| Crystal | Symmetry | System | experimental value | Functional | Remark | Result |
|---|---|---|---|---|---|---|
| TiCo2CuAlGa | Pmc21 | 2 + 2 superlattice | - | PBEsol | - | formation energy -0.39 eV/atom |
| Ca3MgC | Pm-3m | - | - | PET-MAD-S 1.6 (machine-learned potential) | - | bulk modulus B 32 GPa |
| IrPtAl2 | R-3m | 2 + 2 superlattice | - | v2-sregTM | - | mean density of states in a window of roughly ±0.4 eV centred on EF 0.451 states/eV per atom |
| ordered HgSn0.5Ge0.5As2 | I-4 | - | - | LDA | doubtful: it includes the strain energy of another functional's geometry | formation energy 0.02 eV/atom |
| rutile GeO2 | P42/mnm | - | refractive index 2.05 (tetragonal, rutile) | r2SCAN | - | E_onset (α = 10 μm⁻¹) 5.017 eV; 589 nm reflectivity 11.24 %; n at 589 nm 2.009; k (589 nm) 0.000; n at 193 nm 2.245; k (193 nm) 0.277 |
| ordered Mo0.5W0.5Cr5 | Pmmm | 1 + 1 superlattice | - | SevenNet-0 (machine-learned potential) | - | formation energy -0.04 eV/atom |
| Ti2Si | I4/mcm | - | - | r2SCAN+SOC | - | formation energy -0.73 eV/atom |
| Ta2Pd | P4/nmm | - | - | revTPSS | - | volume 16.7 Å³ per atom |
| Nb3Co | Pm-3n | - | - | r2SCAN-L | doubtful: it includes the strain energy of another functional's geometry | formation energy -0.03 eV/atom |
| AgLaPdPtAl2 | P2/c | 2 + 2 superlattice | - | r2SCAN | - | volume 19.5 Å³ per atom |
| Sc4Co3Ga | P4/mmm | - | - | PBEsol | - | mean density of states in a window of roughly ±0.4 eV centred on EF 0.543 states/eV per atom; degree of spin polarisation around EF 10.83 %; maximum atom-resolved spin moment 0.502 μ_B; magnetocrystalline anisotropy energy (MAE, easy axis positive) 0.001 meV atom⁻¹; uniaxial magnetocrystalline anisotropy constant Ku (positive for easy axis) 0.014 MJ/m³; local orbital moment on the most magnetic species 0.017 μ_B |
| LaYAl2O6 | P4/mmm | 1 + 1 superlattice | - | r2SCAN | doubtful | orientationally averaged effective hole mass (harmonic average) 0.865 m0 |